According to PBEsol, the (110) surface plane of Pb3 S2 Se1 in I4/mmm (6.0 Å film) has a mean distance to the nearest neighbour of 2.698 Å, a distance between the film's outermost nuclei of 2.803 Å and a shortest distance between two atoms of 2.653 Å.

According to PBE, the (100) surface plane of As2 Cu1 Gd1 in P4/nmm (3.9 Å film) has a mean distance to the nearest neighbour of 2.582 Å, a distance between the film's outermost nuclei of 3.421 Å and a shortest distance between two atoms of 2.448 Å.